Simulation summary

TaNbMo2C2 (P3m1), neutral C vacancy (next to 3 Mo and 3 Nb), 24-atom cell by DFT-PBEsol → electronic density of states near the Fermi level (within about 0.4 eV) 0.536 states/eV per atom
SnGaAg6 (P4/mmm, #123), substitutional Pb on the Ag site (next to 8 Ag and 4 Ga), 1 of 24 replaced by DFT-PBEsol (remark: doubtful) → electronic density of states near the Fermi level (within about 0.4 eV) 0.300 states/eV per atom
NbBaP2O8 (P-3m1, #164), substitutional Si on the P site, doped with 25% silicon by DFT-HSE06 → electronic density of states near the Fermi level (within about 0.4 eV) 0.194 states/eV per atom
NiHf4Si (P4/mcc, #124), neutral Si on the Ni site, 24-atom supercell by DFT-HSE06 → electronic density of states near the Fermi level (within about 0.4 eV) 0.638 states/eV per atom
Au6NiMg (P4/mmm, #123) by DFT-PBEsol → electronic density of states near the Fermi level (within about 0.4 eV) 0.486 states/eV per atom
HfTiAu2 (C2/m) by DFT-HSE06 → electronic density of states near the Fermi level (within about 0.4 eV) 0.373 states/eV per atom, spin polarization near the Fermi level 1.49 %, highest spin magnetic moment among all atomic sites 1.314 μB, alloy formation enthalpy from the Pmma parent compounds TiAu and HfAu -71.99 meV per atom
Mn5Si3 (P63/mcm, #193), substitutional Sn on the Si site, 1 of 12 replaced by DFT-r2SCAN → electronic density of states near the Fermi level (within about 0.4 eV) 0.422 states/eV per atom, spin polarization near the Fermi level -22.05 %, cell spin magnetic moment 57.23 μB, highest spin magnetic moment among all atomic sites 3.477 μB
beta-Ta2N, substitutional Ge on the Ta site, doped with 5.56% germanium by r2SCAN+SOC → electronic density of states near the Fermi level (within about 0.4 eV) 0.334 states/eV per atom